Simulation summary

With HSE06-D3(BJ)//r²SCAN+rVV10, we obtain for the reaction O-H* + SiMe3(NMe2) → O-SiMe3* + HNMe2 (SiMe3(NMe2) = (dimethylamino)trimethylsilane) on dried non-crystalline SiO$_{2}$ featuring exposed, strained Si sites and free OH groups at an areal density of 1.4 nm⁻² (in-plane cell area 1.45 nm²) (remark: r2SCAN+rVV10 missed its lab check on barriers; one patch of a glass that a learned potential made; the slab has a lower form) an energy barrier with respect to the adsorbed state of 1.39 eV and an apparent barrier (transition state vs. separated reactants) of -0.46 eV.